Simulation summary

According to RPBE//r²SCAN+rVV10, the reaction H* + H* → H2(g) (recombinative desorption; both atoms leave one Ge atom) with both atoms from the first of two neighbouring top atoms that aren't dimerised (GeH-H and GeH-H) on H-covered Si(001)-2×1 (slab model with a 2.36 nm² lateral cell) (remark: not checked against measurements) has a reaction energy ΔEr to the isolated products of 0.48 eV and a reaction energy to the adsorbed products, before desorption of 0.93 eV. At the RPBE//rev-vdW-DF2 level, the reaction cyclo[CCCHCHCHCH]* → CCHCHCHCHC* on Si-terminated TiSi(210) (axes b < c < a) (remark: not checked against measurements) shows an energy change of the surface reaction, each species adsorbed on its own of 0.34 eV.